{"formula": "amorphous InGaZnO4 (cooled at 270 K/ps)", "case": "O atom (bonded to 1 Ga and 2 Zn; 3.03 Å from the defect) at an O vacancy (charge 0; the missing O was bonded to 1 In, 1 Ga and 2 Zn; nearest metals Zn at 1.8 Å, Ga at 1.9 Å, In at 2.0 Å, Zn at 2.5 Å and Zn at 3.7 Å)", "xc": "HSE06 on r2SCAN geometries", "remark": "such values missed their lab check; a learned potential made the glass", "NQCC C_Q for ¹⁷O [MHz]": -5.59}